DFT results

According to DFT-r2SCAN, an aluminum–fluorine defect pair (Al_Ge–F_O) in alpha-quartz germanium dioxide (P3121, trigonal) (charge state 0) (remark: such values missed their lab check) has an initial-state O 1s binding-energy shift from the perfect crystal (mean over 3 atoms 2.1 Å from the defect's centre) of -1.03 eV, an initial-state Ge 2p binding-energy shift from the perfect crystal (one atom 2.6 Å from the defect's centre) of 0.91 eV, an initial-state O 1s binding-energy shift from the perfect crystal (one atom 3.0 Å from the defect's centre) of 0.51 eV, an initial-state O 1s binding-energy shift from the perfect crystal (one atom 3.1 Å from the defect's centre) of 0.10 eV, an initial-state Ge 2p binding-energy shift from the perfect crystal (one atom 3.2 Å from the defect's centre) of -0.34 eV and an initial-state O 1s binding-energy shift from the perfect crystal (one atom 3.4 Å from the defect's centre) of -0.13 eV.
At the DFT-r2SCAN level, Al on Hf's site next to Zr on Hf's site in monoclinic HfO2 (P21/c) (charge -1) (remark: such values missed their lab check) shows an initial-state O 1s binding-energy shift from the perfect crystal (one atom 0.7 Å from the defect's centre) of -0.39 eV, an initial-state O 1s binding-energy shift from the perfect crystal (one atom 2.2 Å from the defect's centre) of -0.41 eV, an initial-state O 1s binding-energy shift from the perfect crystal (one atom 2.4 Å from the defect's centre, the lower in value of 2 sorts there) of -0.45 eV, an initial-state O 1s binding-energy shift from the perfect crystal (one atom 2.4 Å from the defect's centre, the higher in value of 2 sorts there) of -0.14 eV, an initial-state O 1s binding-energy shift from the perfect crystal (one atom 2.9 Å from the defect's centre) of -0.11 eV and an initial-state O 1s binding-energy shift from the perfect crystal (mean over 2 atoms 3.0 Å from the defect's centre) of -0.14 eV.
At the DFT-r2SCAN level, a magnesium–tungsten defect pair (Mg_Hf–W_Hf) in ordered Hf0.5Zr0.5O2 (Pc, monoclinic) (polar orthorhombic, layer-by-layer Hf/Zr ordering on (001), defect charge 0) (remark: such values missed their lab check) shows an initial-state O 1s binding-energy shift from the perfect crystal (one atom 3.9 Å from the defect's centre, the higher in value of 2 sorts there) of 0.22 eV and an initial-state O 1s binding-energy shift from the perfect crystal (one atom 4.1 Å from the defect's centre) of -0.39 eV.
According to DFT-r2SCAN, Tc on Zr's site in monoclinic ZrO2 (P21/c) (charge +3) (remark: such values missed their lab check) has an initial-state O 1s binding-energy shift from the perfect crystal (one atom 2.3 Å from the defect's centre) of 0.59 eV, an initial-state O 1s binding-energy shift from the perfect crystal (one atom 3.7 Å from the defect's centre) of 0.49 eV and an initial-state O 1s binding-energy shift from the perfect crystal (one atom 4.4 Å from the defect's centre) of 0.71 eV.
At the DFT-r2SCAN level, Li on Ga's site next to Li on Ga's site in β-Ga2O3 (C2/m) (charge 0, on the Ga site with 4 O at 1.84 to 1.87 Å) (remark: such values missed their lab check) shows an initial-state O 1s binding-energy shift from the perfect crystal (mean over 4 atoms 1.8 Å from the defect's centre) of 2.54 eV, an initial-state O 1s binding-energy shift from the perfect crystal (mean over 2 atoms 2.2 Å from the defect's centre) of -0.97 eV and an initial-state O 1s binding-energy shift from the perfect crystal (mean over 2 atoms 3.6 Å from the defect's centre) of -1.28 eV.